{"formula": "amorphous InGaZnO4 (cooled at 3 K/ps)", "case": "O atom (bonded to 2 In and 1 Ga; to 2 In, 1 Ga and 1 Zn without the defect; 2.42 Å from the defect) at an O vacancy holding one H (charge -1; as H on metal; the missing O was bonded to 3 In; nearest metals In at 1.6 Å, In at 2.1 Å, In at 2.2 Å, Ga at 2.9 Å and Ga at 3.5 Å)", "xc": "r²SCAN", "remark": "such values missed their lab check; a learned potential made the glass; metals trap two of the electrons, and in HSE06 such forms are almost never as stable as charge +1", "¹⁷O quadrupole coupling C_Q (eQV_zz/h) [MHz]": 3.69, "EFG tensor asymmetry": 0.26}